{"formula": "Si(100)-(2×1), with one H on each dimer atom", "case": "band of the Hf-N stretch of N bonded to two C and Hf (mixed with the rock of CH3 bonded to N; 2 modes per cell) at the reacting site after the step Si-H* + HfCp(NMe2)3 → Si-Hf(C5H5)(NMe2)2* + HNMe2, 1.2 nm² cell", "xc": "DFT-PBEsol", "remark": "not checked against measurements; the product may have lower forms; rough, from few k-points", "in-plane IR intensity per cell (x + y) [km/mol]": 58}
{"formula": "β-Si3N4(0001) with 6.0 NH2/nm² and 6.0 NH/nm²", "case": "band of the bend of NH bonded to two Si (mixed with the antisymmetric Si-N stretch of NH bonded to two Si; one mode per cell) at the reacting site after the step N-H* + Hf(NMe2)4 → N-Hf(NMe2)3* + HNMe2, 1.5 nm² cell", "xc": "r2SCAN+rVV10", "remark": "not checked against measurements; the product may have lower forms", "integrated IR absorption intensity per cell, polarised along the surface normal [km/mol]": 23}
{"formula": "amorphous SiO2 slab bearing 4.1 OH per square nanometer of surface", "case": "band of the symmetric Si-Cl stretch of Cl bonded to Si (mixed with the skeletal bend at SiH bonded to two Cl and O; one mode per cell) at the reacting site after the step O-H* + SiHCl3 → O-SiHCl2* + HCl, 1.5 nm² cell", "xc": "DFT-PBEsol", "remark": "not checked against measurements; one small patch, and a learned potential made the glass; the product may have lower forms; less sure, as it couples to atoms that were held; rough, from few k-points", "in-plane IR intensity per cell (x + y) [km/mol]": 93}
{"formula": "hydroxylated m-ZrO2(-111) surface at a bridging OH coverage of 4.5 nm⁻²", "case": "band of the bend of OH bonded to Hf and Zr (mixed with the Hf-O stretch of OH bonded to Hf and Zr; the 3rd highest in wavenumber of 3 such; one mode per cell) at the reacting site after the step O-H* + HfCl4 → O-HfCl3* + HCl, 1.3 nm² cell", "xc": "rev-vdW-DF2", "remark": "not checked against measurements; the product may have lower forms", "integrated IR absorption intensity per cell, polarised along the surface normal [km/mol]": 8.5}
{"formula": "bare (111)-oriented Cu", "case": "band of the bend of CH bonded to two C (mixed with the C-C stretch of CH bonded to two C; the highest in wavenumber of 8 such; 2 modes per cell) at the reacting site after the step aniline → NHPh* + H* (aniline dissociates at a bond to H), 0.9 nm² cell", "xc": "rev-vdW-DF2", "remark": "not checked against measurements; the product may have lower forms", "integrated IR absorption intensity per cell, polarised along the surface normal [km/mol]": 3.6}
{"formula": "amorphous Al2O3 with 7.2 OH per nm²", "case": "band of the O-H stretch of OH bonded to Al (3 modes per cell), 1.1 nm² cell", "xc": "DFT-PBEsol", "remark": "not checked against measurements; one small patch, and a learned potential made the glass; rough, from few k-points", "in-plane IR intensity per cell (x + y) [km/mol]": 63}
{"formula": "(110)-oriented germanium with hydrogen surface termination outside the reaction site", "case": "band of the Ge-H stretch of GeH bonded to three Ge (one mode per cell) at the reacting site before the step SiH2Cl2(g) → SiHCl2* + H* (at two bonded surface atoms (bare Ge and bare Ge)), 1.4 nm² cell", "xc": "DFT-PBEsol", "remark": "not checked against measurements", "integrated IR absorption intensity per cell, polarised along the surface normal [km/mol]": 15}
{"formula": "hydroxylated wurtzite ZnO(10-10), with 3.0 terminal OH, 3.0 bridging OH and 3.0 H2O per nm²", "case": "band of the Zn-O stretch of OH2 bonded to Zn (mixed with the skeletal bend at Zn bonded to four O; 4 modes per cell), 1.3 nm² cell", "xc": "DFT-PBEsol", "remark": "not checked against measurements; rough, from few k-points", "in-plane IR intensity per cell (x + y) [km/mol]": 170}
{"formula": "hydroxylated MgO(111), with 13.1 bridging OH per nm²", "case": "band of the bend of OH bonded to three Mg (the higher in wavenumber of 2 such; 4 modes per cell) at the reacting site after the step O-H* + HfCl4 → O-HfCl3* + HCl, 0.9 nm² cell", "xc": "r2SCAN+rVV10", "remark": "not checked against measurements; the product may have lower forms", "integrated IR absorption intensity per cell, polarised along the surface normal [km/mol]": 72}
{"formula": "hydroxylated monoclinic HfO2(-111) with terminal OH, bridging OH and H2O densities of 2.3, 2.3 and 2.3 nm⁻² respectively", "case": "band of the O-H stretch of hydrogen-bonded OH bonded to two Hf (3 modes per cell), 1.3 nm² cell", "xc": "DFT-PBEsol", "remark": "not checked against measurements; rough, from few k-points", "in-plane IR intensity per cell (x + y) [km/mol]": 2000}
{"formula": "AlN(10-10), with one NH2 on each top Al and one H on each top N", "case": "band of the antisymmetric C-H stretch of CH3 bonded to Si (6 modes per cell) at the reacting site after the step N-H* + SiMe3(NMe2) → N-SiMe3* + HNMe2, 0.9 nm² cell", "xc": "r2SCAN+rVV10", "remark": "not checked against measurements; the product may have lower forms", "integrated IR absorption intensity per cell, polarised along the surface normal [km/mol]": 24}